Calculations on BaZn₂O₃ (Immm) with DFT-r2SCAN yield a shear modulus μ of 56 GPa and an elastic modulus of 146 GPa. With DFT-r2SCAN, we obtain for Pt3CuAg2 (P-31m) a density of 15.68 g cm⁻³, a signed distance to the hull of all other phases (positive above) of 25 meV/atom, an atomisation energy per atom of 4.54 eV per atom and a D(E_F) of 0.36 per eV per atom.